| crystal | case | method | remark | result |
|---|---|---|---|---|
| lone Ta atom on a substrate-free pristine 1H-WSe$_{2}$ single layer | transition state for permeation through the layer | r2SCAN+rVV10 | the highest hop lies on one face, not in the crossing | perpendicular distance from the mid-plane of the sheet 3.00 Å; q$_{Bader}$(Ta) 0.87 e; Hirshfeld magnetic moment of Ta 2.24 Bohr magnetons; net spin moment 3 Bohr magnetons; d$_{min}$(Ta–Se) 2.42 Å; d$_{min}$(Ta–W) 3.01 Å |
| one Au atom on free-standing graphene with a single C vacancy, at 4% biaxial tension | at the transition state for passing through | r2SCAN+rVV10 | - | perpendicular distance from the mid-plane of the sheet 0.00 Å; q$_{Bader}$(Au) 0.43 e; Hirshfeld magnetic moment of Au 0.17 Bohr magnetons; net spin moment 1 Bohr magnetons; d$_{min}$(Au–C) 1.88 Å; sheet deformation energy 1.56 eV |